Crystal; Space group; Functional; Estimated E_abs (Ce³⁺, lowest 4f→5d) [eV]
La2O9Si3; P6_3/m, hexagonal; r²SCAN+U ΔSCF, scaled to measurement; 3.28